Computed values

Calculations on Ga₇Pd₅Ca (Imm2) with DFT (r2SCAN) yield a 4d orbital population per Pd atom (occupied states) of 9.3, a barycentre of the filled part of the Pd 4d band referenced to the Fermi energy of -3.53 eV, a 4s orbital population per Ga atom (occupied states) of 1.1, a barycentre of the filled part of the Ga 4s band referenced to the Fermi energy of -6.48 eV, a 4p orbital population per Ga atom (occupied states) of 2.1 and a barycentre of the filled part of the Ga 4p band referenced to the Fermi energy of -3.60 eV.

Calculations on Au₂Sr₃Sb₂ (C2/m) with r2SCAN+rVV10 yield a 5d orbital population per Au atom (occupied states) of 9.8, a barycentre of the filled part of the Au 5d band referenced to the Fermi energy of -4.44 eV, a 5s orbital population per Sb atom (occupied states) of 1.8, a barycentre of the filled part of the Sb 5s band referenced to the Fermi energy of -9.25 eV, a 5p orbital population per Sb atom (occupied states) of 4.4 and a barycentre of the filled part of the Sb 5p band referenced to the Fermi energy of -2.24 eV.

Calculations on Sc5Pd6Zn (Immm) with DFT (r2SCAN) yield a 3d orbital population per Sc atom (occupied states) of 1.8, a barycentre of the filled part of the Sc 3d band referenced to the Fermi energy of -2.54 eV, a 4d orbital population per Pd atom (occupied states) of 9.3, a barycentre of the filled part of the Pd 4d band referenced to the Fermi energy of -3.67 eV, a 3d orbital population per Zn atom (occupied states) of 10 and a barycentre of the filled part of the Zn 3d band referenced to the Fermi energy of -7.26 eV.

Calculations on CaLa2Te3 (P-3m1) with r2SCAN+rVV10 yield a 5d orbital population per La atom (occupied states) of 2.2, a 4f orbital population per La atom (occupied states) of 0.2, a barycentre of the filled part of the La 4f band referenced to the Fermi energy of -2.19 eV, a 5s orbital population per Te atom (occupied states) of 1.7, a barycentre of the filled part of the Te 5s band referenced to the Fermi energy of -12.25 eV and a 5p orbital population per Te atom (occupied states) of 4.7.

With r2SCAN+rVV10, we obtain for C10H10Cl4I2N2O2U (C2/m) a 5p orbital population per I atom (occupied states) of 4.8, a VBM-referenced center of mass of the occupied I 5p partial DOS of -0.99 eV, a 3p orbital population per Cl atom (occupied states) of 5.5 and a VBM-referenced center of mass of the occupied Cl 3p partial DOS of -1.32 eV.

With DFT (r2SCAN), we obtain for InAuCuRh (Pmmm) a 5s orbital population per In atom (occupied states) of 1.2, a barycentre of the filled part of the In 5s band referenced to the Fermi energy of -6.47 eV, a 5p orbital population per In atom (occupied states) of 2.2 and a barycentre of the filled part of the In 5p band referenced to the Fermi energy of -4.24 eV.

Calculations on Na₃OCl (Pm-3m) with DFT (r2SCAN) yield a 2p orbital population per O atom (occupied states) of 5.4, a VBM-referenced center of mass of the occupied O 2p partial DOS of -0.28 eV, a 3p orbital population per Cl atom (occupied states) of 5.7 and a VBM-referenced center of mass of the occupied Cl 3p partial DOS of -3.39 eV.

Calculations on Sc3CuZn3 (Imm2) with DFT (r2SCAN) yield a 3d orbital population per Sc atom (occupied states) of 2.0, a barycentre of the filled part of the Sc 3d band referenced to the Fermi energy of -1.46 eV, a 3d orbital population per Cu atom (occupied states) of 9.7, a barycentre of the filled part of the Cu 3d band referenced to the Fermi energy of -3.30 eV, a 3d orbital population per Zn atom (occupied states) of 9.9 and a barycentre of the filled part of the Zn 3d band referenced to the Fermi energy of -7.25 eV.